Simulation summary

free-standing (001) slab of polar orthorhombic (Pca21) HfO2 with 6 cation layers, biaxially strained by -1.5%, bare surfaces, polar axis [001], surface polarity assigned as cut
functional: r2SCAN on r2SCAN+rVV10 geometries
remark: not checked against measurements
bulk energy change from the unstrained monoclinic (P21/c) phase to the parent crystal at the slab's strain: 93.3 meV per cation